Crystal  Symmetry  Case  Method  Remark  ⁷⁵As hyperfine principal component A$_1$ (ordered by increasing magnitude) [MHz]  Arsenic-75 hyperfine tensor eigenvalue with the middle absolute value [MHz]  Largest-magnitude principal value of the ⁷⁵As hyperfine tensor [MHz]
zinc blende gallium arsenide  F-43m, cubic  point defect $\mathrm{Au_{Ga}}$, charge +1, spin 3/2, about C3v symmetry, nucleus: As with 3 Ga at 2.46 to 2.47 Å and 1 Au at 2.53 Å, 2.53 Å from the atom with the most spin  HSE06 hybrid DFT  the ground state is unsure; the isotropic part lacks core polarization; in a test radical the isotropic part was over 25% off the all-electron value  4.14  4.14  111